Be + Zr system (two neutral atoms in free space), lowest state found, head-on (180° c.m. scattering), c.m. energies / scalar-relativistic CCSD(T) (remark: not checked against measurements) / apsis of the collision at 1 eV 1.894 Å / apsis of the collision at 3 eV 1.612 Å / apsis of the collision at 10 eV 1.282 Å / apsis of the collision at 30 eV 1.032 Å / apsis of the collision at 100 eV 0.771 Å / apsis of the collision at 300 eV 0.543 Å
Cl + Cd system (two neutral atoms in free space), lowest state found, head-on (180° c.m. scattering), c.m. energies / scalar-relativistic Hartree-Fock (remark: not checked against measurements) / apsis of the collision at 1000 eV 0.574 Å / apsis of the collision at 3000 eV 0.3889 Å
Si + K system (two neutral atoms in free space), lowest state found, head-on (180° c.m. scattering), c.m. energies / scalar-relativistic PBE0 (remark: not checked against measurements) / apsis of the collision at 1000 eV 0.4304 Å / apsis of the collision at 3000 eV 0.2674 Å
homonuclear pair of neutral vanadium atoms in isolation, lowest state found, head-on (180° c.m. scattering), c.m. energies / scalar-relativistic PBE0 (remark: not checked against measurements) / apsis of the collision at 1000 eV 0.4997 Å / apsis of the collision at 3000 eV 0.3344 Å
Fe + Os system (two neutral atoms in free space), lowest state found, head-on (180° c.m. scattering), c.m. energies / scalar-relativistic ωB97M-V (remark: not checked against measurements) / apsis of the collision at 300 eV 0.849 Å / apsis of the collision at 1000 eV 0.643 Å / apsis of the collision at 3000 eV 0.467 Å
O + Lu system (two neutral atoms in free space), lowest state found, head-on (180° c.m. scattering), c.m. energies / scalar-relativistic ωB97M-V (remark: not checked against measurements) / apsis of the collision at 1000 eV 0.4714 Å / apsis of the collision at 3000 eV 0.3207 Å
homonuclear pair of neutral iron atoms in isolation, lowest state found, head-on (180° c.m. scattering), c.m. energies / scalar-relativistic ωB97M-V (remark: not checked against measurements) / apsis of the collision at 1 eV 1.875 Å / apsis of the collision at 3 eV 1.629 Å / apsis of the collision at 10 eV 1.336 Å / apsis of the collision at 30 eV 1.117 Å / apsis of the collision at 100 eV 0.900 Å / apsis of the collision at 300 eV 0.702 Å
an isolated pair of neutral Be and Ar atoms, lowest electronic state found, head-on collision, by centre-of-mass energy / scalar-relativistic r2SCAN (remark: not checked against measurements) / apsis of the collision at 1 eV 2.107 Å / apsis of the collision at 3 eV 1.620 Å / apsis of the collision at 10 eV 1.263 Å / apsis of the collision at 30 eV 0.996 Å / apsis of the collision at 100 eV 0.695 Å / apsis of the collision at 300 eV 0.4514 Å
Lu + Tl system (two neutral atoms in free space), lowest state found, head-on (180° c.m. scattering), c.m. energies / scalar-relativistic Hartree-Fock (remark: not checked against measurements) / apsis of the collision at 300 eV 1.015 Å / apsis of the collision at 1000 eV 0.773 Å / apsis of the collision at 3000 eV 0.585 Å
Tl + Pb system (two neutral atoms in free space), lowest state found, head-on (180° c.m. scattering), c.m. energies / scalar-relativistic r2SCAN (remark: not checked against measurements; lacks spin-orbit coupling, which matters here) / apsis of the collision at 1 eV 2.213 Å / apsis of the collision at 3 eV 2.086 Å / apsis of the collision at 10 eV 1.861 Å / apsis of the collision at 30 eV 1.617 Å / apsis of the collision at 100 eV 1.337 Å
Fe + Mo system (two neutral atoms in free space), lowest state found, head-on (180° c.m. scattering), c.m. energies / scalar-relativistic LDA (remark: not checked against measurements) / apsis of the collision at 1000 eV 0.595 Å / apsis of the collision at 3000 eV 0.4153 Å
an isolated pair of neutral Ar and V atoms, lowest electronic state found, head-on collision, by centre-of-mass energy / scalar-relativistic PBE0 (remark: not checked against measurements) / apsis of the collision at 1 eV 2.088 Å / apsis of the collision at 3 eV 1.835 Å / apsis of the collision at 10 eV 1.544 Å / apsis of the collision at 30 eV 1.255 Å / apsis of the collision at 100 eV 0.939 Å / apsis of the collision at 300 eV 0.710 Å
N + In system (two neutral atoms in free space), lowest state found, head-on (180° c.m. scattering), c.m. energies / scalar-relativistic r2SCAN (remark: not checked against measurements) / apsis of the collision at 1 eV 1.613 Å / apsis of the collision at 3 eV 1.504 Å / apsis of the collision at 10 eV 1.324 Å / apsis of the collision at 30 eV 1.116 Å / apsis of the collision at 100 eV 0.864 Å / apsis of the collision at 300 eV 0.649 Å
an isolated pair of neutral Ga and Sr atoms, lowest electronic state found, head-on collision, by centre-of-mass energy / scalar-relativistic LDA (remark: not checked against measurements) / apsis of the collision at 1000 eV 0.609 Å / apsis of the collision at 3000 eV 0.4251 Å
an isolated pair of neutral He and Pd atoms, lowest electronic state found, head-on collision, by centre-of-mass energy / scalar-relativistic LDA (remark: not checked against measurements) / apsis of the collision at 1 eV 1.379 Å / apsis of the collision at 3 eV 1.240 Å / apsis of the collision at 10 eV 1.046 Å / apsis of the collision at 30 eV 0.844 Å / apsis of the collision at 100 eV 0.619 Å / apsis of the collision at 300 eV 0.440 Å
Na + W system (two neutral atoms in free space), lowest state found, head-on (180° c.m. scattering), c.m. energies / scalar-relativistic MP2 (remark: not checked against measurements; lacks spin-orbit coupling, which matters here; less sure, as one determinant describes the pair poorly) / apsis of the collision at 1 eV 2.113 Å / apsis of the collision at 3 eV 1.893 Å / apsis of the collision at 10 eV 1.576 Å
an isolated pair of neutral Ne and Bi atoms, lowest electronic state found, head-on collision, by centre-of-mass energy / scalar-relativistic PBE0 (remark: not checked against measurements; lacks spin-orbit coupling, which matters here) / apsis of the collision at 1 eV 2.341 Å / apsis of the collision at 3 eV 1.978 Å / apsis of the collision at 10 eV 1.576 Å / apsis of the collision at 30 eV 1.299 Å / apsis of the collision at 100 eV 1.024 Å
O + Ag system (two neutral atoms in free space), lowest state found, head-on (180° c.m. scattering), c.m. energies / scalar-relativistic MP2 (remark: not checked against measurements) / apsis of the collision at 1 eV 1.537 Å / apsis of the collision at 3 eV 1.450 Å / apsis of the collision at 10 eV 1.288 Å / apsis of the collision at 30 eV 1.099 Å / apsis of the collision at 100 eV 0.861 Å / apsis of the collision at 300 eV 0.655 Å
Mo + Ru system (two neutral atoms in free space), lowest state found, head-on (180° c.m. scattering), c.m. energies / scalar-relativistic r2SCAN (remark: not checked against measurements) / apsis of the collision at 1000 eV 0.679 Å / apsis of the collision at 3000 eV 0.4812 Å
Cu + Tc system (two neutral atoms in free space), lowest state found, head-on (180° c.m. scattering), c.m. energies / scalar-relativistic r2SCAN (remark: not checked against measurements; r2SCAN's free Tc atom has a configuration that isn't the lowest in CCSD(T)) / apsis of the collision at 1 eV 1.794 Å / apsis of the collision at 3 eV 1.695 Å / apsis of the collision at 10 eV 1.514 Å / apsis of the collision at 30 eV 1.291 Å / apsis of the collision at 100 eV 1.036 Å / apsis of the collision at 300 eV 0.814 Å
an isolated pair of neutral H and Sr atoms, lowest electronic state found, head-on collision, by centre-of-mass energy / scalar-relativistic PBE0 (remark: not checked against measurements) / apsis of the collision at 1000 eV 0.1773 Å / apsis of the collision at 3000 eV 0.0933 Å
Rb + Bi system (two neutral atoms in free space), lowest state found, head-on (180° c.m. scattering), c.m. energies / scalar-relativistic LDA (remark: not checked against measurements; lacks spin-orbit coupling, which matters here) / apsis of the collision at 1 eV 2.394 Å / apsis of the collision at 3 eV 2.169 Å / apsis of the collision at 10 eV 1.879 Å / apsis of the collision at 30 eV 1.588 Å / apsis of the collision at 100 eV 1.263 Å
an isolated pair of neutral N and Ar atoms, lowest electronic state found, head-on collision, by centre-of-mass energy / scalar-relativistic LDA (remark: not checked against measurements) / apsis of the collision at 1 eV 2.006 Å / apsis of the collision at 3 eV 1.480 Å / apsis of the collision at 10 eV 1.170 Å / apsis of the collision at 30 eV 0.959 Å / apsis of the collision at 100 eV 0.743 Å / apsis of the collision at 300 eV 0.533 Å
Zr + In system (two neutral atoms in free space), lowest state found, head-on (180° c.m. scattering), c.m. energies / scalar-relativistic MP2 (remark: not checked against measurements; less sure, as one determinant describes the pair poorly) / apsis of the collision at 10 eV 1.785 Å